Computed values

With r2SCAN with semicore states, we obtain for an O atom (bonded to 2 Ga and 1 Zn at 1.82 to 1.97 Å) in low-density a-InGaZnO4 (ρ = 5.24 g/cm³) (defect-free, quenched sample 8) (remark: such values missed their lab check; a learned potential made the glass) a C_Q(¹⁷O) of 4.68 MHz.